First-principles data

compound  space group  method  high-frequency edge of the phonon DOS [cm⁻¹]  average phonon frequency ⟨ω⟩ [cm⁻¹]  equivalent Debye temperature for the first phonon frequency moment [K]  maximum phonon gap width Δω_max [cm⁻¹]  zero-point energy (ZPE) [meV per atom]  specific heat at constant volume at 298 K [J g⁻¹ K⁻¹]
Zn3MnFe8O16  P-4m2  r²SCAN+U  657  349  670  0  65.0  0.569